Computed values

| formula | system | functional | remark | energy of the transition state relative to the gas-phase reactant [eV] |
|---|---|---|---|---|
| conversion of one adsorbed N<sub>2</sub>H<sub>4</sub> to 2 adsorbed NH<sub>2</sub> species on the ruthenium (10-15) surface precovered by NH at an areal density of 8.9 per nm² | periodic surface cell of 1.35 square nanometres | r²SCAN+rVV10//rev-vdW-DF2 | the same calculation in rev-vdW-DF2 missed its lab check on clean surfaces' barriers; the layer rearranges into a higher form than its reference, and a lower one may exist; any barrier to entering the layer is left out | -0.56 |